Crystal  Space group  Theory  Remark  avg. spin mag. moment per Fe (own + induced) [μ_B]
CaFe<sub>2</sub>Si<sub>2</sub>  I4/mmm  r2SCAN meta-GGA  With all its spins parallel, the crystal lies 7.2 meV per spin above this order in r2SCAN, which is far more than in the model. So its spins don't follow the model, and none of these values can be relied on  2.23